DFT results

We ran GGA-PBEsol on Al at the Si position in ordered PdSi0.5Ge0.5 (space group Pmc21, No. 26) (1 in 8) and found that its ΔE_sub is -0.6 eV. When the neutral Li interstitial in 4H-germanium (32-atom cell, from the pure elements) is calculated with GGA-PBEsol (remark: doubtful: it includes the strain energy of another functional's geometry), the formation energy is -0.1 eV. We ran GGA-PBEsol on a (11-20) slab of 1H-CaAlSi (6.3 Å film) and found that its electronic density of states near the Fermi level (within about 0.2 eV) is 0.563 states/eV per atom. When ordered Si0.25Ge0.75 (space group P-4m2, No. 115) is calculated with PET-OMat-S (machine-learned potential), the Hill shear modulus is 48.21 GPa, the Young's modulus (Voigt–Reuss–Hill average) is 115.6 GPa, the ΔH_mix from the Fd-3m end members Si and Ge is 17.08 meV per atom, the Hill-averaged Poisson ratio is 0.199, the longitudinal sound speed in the polycrystalline material is 5.358 km/s and the speed of sound (shear waves, polycrystal) is 3.286 km/s.